pristine TiN(100), MoO2Cl2 adsorbed on a full inhibitor layer of 1,2-ethanedithiol (bound by ethanedithiol → C2H5S2* + ½ H2; 3.4 per nm²), 1.78 nm² surface unit cell by r2SCAN+rVV10 (remark: the inhibitors move aside, over an unknown barrier; the reference layer relaxed to a lower form) -> shortest distance from the molecule's Mo to an inhibitor's S 2.49 Å, shortest distance from the molecule's O to the surface's Ti 1.80 Å, height of the precursor's Mo above the undisturbed layer's top heavy atom 0.0 Å, net Bader charge of the adsorbed molecule -0.85 e
amorphous HfO2 film surface with an areal OH density of 6.7/nm², reaction Hf(NEtMe)4 → HfC12H32N4(H)* (in which the surface's O-H bond parts, with what it took from the surface in brackets; Hf(NEtMe)4 = tetrakis(ethylmethylamido)hafnium), 1.19 nm² surface unit cell by rev-vdW-DF2//r2SCAN+rVV10 (remark: not checked against measurements; one patch of a glass that a learned potential made) -> reaction energy (from the separated reactants to the adsorbed products) -2.44 eV
clean Cu(111), H2O adsorbed on a full inhibitor layer of butyl(dimethylamino)dimethylsilane (bound by SiMe2(nBu)(NMe2) → SiC8H20N* + ½ H2; 1.3 per nm²), at a gas pressure of 10 Pa, in a 1.48 nm² simulation cell by transition-state theory on r2SCAN+rVV10 (remark: this method missed its lab check on layers' densities and losses) -> log10 of the equilibrium fractional coverage by the intact molecule, ignoring reactions (250 °C) -5.6
Ge(100)-(2×1), with one H on each dimer atom, reaction PH2(tBu) → PH(tBu)* + H* (PH2(tBu) = (tert-butyl)phosphine), 1.28 nm² cell by r2SCAN+rVV10 (remark: this method missed its lab check on barriers) -> activation barrier (from the adsorbed state) 1.05 eV, transition-state energy (relative to the separated reactants) 0.70 eV
amorphous Al2O3 film surface with an areal OH density of 7.2/nm², MoO2Cl2 adsorbed on a full inhibitor layer of octylphosphonic acid (bound by OctPO3H2 → OctPO3H2*; 4.5 per nm²), less one molecule per cell,, at a gas pressure of 10 Pa, in a 1.11 nm² simulation cell by transition-state theory on HSE06-D3(BJ)//r2SCAN+rVV10 (remark: not checked against measurements; one patch of a glass that a learned potential made; the reference layer relaxed to a lower form; the slab has a lower form; with estimated vibrations) -> log10 of the equilibrium fractional coverage by the intact molecule, ignoring reactions (400 °C) -7.0
amorphous SiO2 film surface with an areal OH density of 4.1/nm², reaction [C8H18O3P]* + Ru(tmm)(CO)3 → [C8H18O3P]Ru(tmm)(CO)2* + CO (Ru(tmm)(CO)3 = tricarbonyl(trimethylenemethane)ruthenium) at a full inhibitor layer of octylphosphonic acid (bound by OctPO3H2 + OH* → PC8H18O3* + H2O; 4.1 per nm²), less one molecule per cell,, 1.45 nm² surface unit cell by ωB97M-V//r2SCAN+rVV10 (remark: not checked against measurements; one patch of a glass that a learned potential made; the reference layer relaxed to a lower form; the slab has a lower form) -> reaction energy (from the separated reactants to the adsorbed products) 1.25 eV
bare W(110), reaction Mo(MeCp)(CO)2(NO) → Mo(MeCp)(CO)(NO)* + CO* (Mo(MeCp)(CO)2(NO) = dicarbonyl(methylcyclopentadienyl)(nitrosyl)molybdenum) at a full inhibitor layer of butanethiol (bound by BuSH → C4H9S* + ½ H2; 6.1 per nm²), 1.48 nm² cell, gas at 10 Pa by transition-state theory on optB88-vdW//r2SCAN+rVV10 (remark: not checked against measurements; from a constrained structure, not a true saddle; the final products' energy is unknown; the inhibitors move aside, over an unknown barrier; the top may be a constrained point on the way into the layer; with estimated vibrations) -> log10 of the net rate per site in s⁻¹, ignoring competing reactions (150 °C) -62.0, log10 of the net rate per site in s⁻¹, ignoring competing reactions (250 °C) -51.0, log10 of the net rate per site in s⁻¹, ignoring competing reactions (350 °C) -43.6
clean Ru(0001), reaction Ru(chd)(CO)3 → Ru(chd)(CO)3* (between the inhibitors; Ru(chd)(CO)3 = tricarbonyl(1,3-cyclohexadiene)ruthenium) at a full inhibitor layer of (dimethylamino)trimethylsilane (bound by SiMe3(NMe2) → SiC5H14N* + ½ H2; 1.9 per nm²), at a gas pressure of 10 Pa, in a 1.57 nm² simulation cell by transition-state theory on r2SCAN+rVV10 (remark: not checked against measurements; from a constrained structure, not a true saddle; may include the layer's own decomposition; the inhibitors move aside, over an unknown barrier; the top may be a constrained point on the way into the layer; with estimated vibrations) -> log10 of the net rate per site in s⁻¹, ignoring competing reactions (150 °C) 4.2
amorphous WO3 with 4.1 OH·nm⁻² representing the native oxide on tungsten, following the surface reaction O-H* + MoOCl4 → O-MoOCl3* + HCl, reaction MoOCl3* + H2 → MoHCl3(OH)*, 1.46 nm² surface unit cell by ωB97M-V//r2SCAN+rVV10 (remark: not checked against measurements; one patch of a glass that a learned potential made; the precursor's own reaction is doubtful) -> transition-state energy (relative to the separated reactants) 2.19 eV, reaction energy (from the separated reactants to the adsorbed products) 0.31 eV
amorphous InGaZnO4 film surface with an areal OH density of 6.9/nm², reaction RuCp2 → Ru(C5H5)* + C5H5* (RuCp2 = bis(cyclopentadienyl)ruthenium), 1.16 nm² surface unit cell by optB88-vdW//r2SCAN+rVV10 (remark: not checked against measurements; one patch of a glass that a learned potential made; other bonds change too; the slab has a lower form) -> reaction energy (from the separated reactants to the adsorbed products) 0.94 eV
amorphous Si3N4 with 4.3 NH2 and 4.3 NH per 100 Å² of surface, reaction N-H* + Ir(MeCp)(chd) → N-Ir(chd)* + MeCpH (Ir(MeCp)(chd) = (1,3-cyclohexadiene)(methylcyclopentadienyl)iridium), at a gas pressure of 10 Pa, in a 1.16 nm² simulation cell by transition-state theory on optB88-vdW//r2SCAN+rVV10 (remark: r2SCAN+rVV10 missed its lab check on sticking probabilities; a higher saddle may lie on the way; includes a surface proton's move; its edge-sharing tetrahedra may be unusually reactive; one patch of a glass that a learned potential made; the slab has a lower form) -> log10 of the reverse rate constant in s⁻¹ (250 °C) 7.7
H-terminated Si0.5Ge0.5(100)-(2×1) (one H per dimer atom), MoOCl4 adsorbed, 1.22 nm² surface unit cell by r2SCAN+rVV10 (remark: not checked against measurements; an electron probably moves on adsorption; one random arrangement of the alloy) -> molecular adsorption energy (negative if bound) -0.88 eV
amorphous-like RuO2 layer on Ru(0001) with 3.8 surface OH per nm² (modelling Ru's native oxide), tetrakis(ethylmethylamido)hafnium adsorbed, 1.57 nm² surface unit cell by transition-state theory on r2SCAN+rVV10 (remark: not checked against measurements; a lower, reacted state exists; includes a change of the surface's moments; includes a rearrangement of the surface; one patch of a glass that a learned potential made) -> Arrhenius activation energy of molecular desorption (250 °C) 2.96 eV, log10 of the prefactor of molecular desorption in s⁻¹ (250 °C) 22.2, log10 of the rate constant of molecular desorption in s⁻¹ (150 °C) -13.0, log10 of the rate constant of molecular desorption in s⁻¹ (250 °C) -6.3, log10 of the rate constant of molecular desorption in s⁻¹ (350 °C) -1.7, log10 of the rate constant of molecular desorption in s⁻¹ (450 °C) 1.6
clean Mo(110), reaction MoO2Cl2 → MoO2Cl* + Cl* at a full inhibitor layer of iodoethane (bound by EtI → C2H5* + I*; 2.6 per nm²), less one molecule per cell,, at a gas pressure of 10 Pa, in a 1.54 nm² simulation cell by transition-state theory on optB88-vdW//r2SCAN+rVV10 (remark: not checked against measurements; an upper limit; the inhibitors move aside, over an unknown barrier; with estimated vibrations) -> log10 of the reaction probability per collision (400 °C) 0.0
native cobalt oxide, modelled as wurtzite CoO(0001) with 5.7 bridging OH/nm², reaction [C6H6N]* + Ru(EtCp)2 → EtCp* + [C6H6N]Ru(EtCp) (Ru(EtCp)2 = bis(ethylcyclopentadienyl)ruthenium) at a full inhibitor layer of aniline (bound by aniline + OH* → C6H6N* + H2O; 3.6 per nm²), less one molecule per cell,, at a gas pressure of 10 Pa, in a 1.40 nm² simulation cell by transition-state theory on rev-vdW-DF2//r2SCAN+rVV10 (remark: not checked against measurements; from a constrained structure, not a true saddle; this method nearly closes the oxide's gap; with estimated vibrations) -> log10 of the net rate per site in s⁻¹, ignoring competing reactions (150 °C) -28.0, log10 of the net rate per site in s⁻¹, ignoring competing reactions (250 °C) -23.0, log10 of the net rate per site in s⁻¹, ignoring competing reactions (350 °C) -19.6
clean c-TaN(100), distorted, reaction [C2H3O2]* + HfCl4 → Cl* + [C2H3O2]HfCl3* at a full inhibitor layer of acetic acid (bound by AcOH → C2H3O2* + ½ H2; 5.2 per nm²), at a gas pressure of 10 Pa, in a 1.54 nm² simulation cell by transition-state theory on rev-vdW-DF2//r2SCAN+rVV10 (remark: not checked against measurements; in the adsorbed product the ligand only bridges to the surface; its electronic state is in doubt; the ideal slab's distortion is peculiar to this cell; the product can fall back, so it assumes a further step that takes 1 s; with estimated vibrations) -> log10 of the net rate per site in s⁻¹, ignoring competing reactions (150 °C) -10.7, log10 of the net rate per site in s⁻¹, ignoring competing reactions (250 °C) -9.1, log10 of the net rate per site in s⁻¹, ignoring competing reactions (350 °C) -9.6